DFT results

## Br₆Cs₂MnSr (10-10) surface in No. 164, 20.0 Å thick layer
r2SCAN results
CBM depth below vacuum: 2.24 eV